First-principles data

| Crystal | Symmetry | Theory | Static dielectric constant ε_0 |
|---|---|---|---|
| Al2MoO6 | P-31m, No. 162 | PBEsol | 29.9 |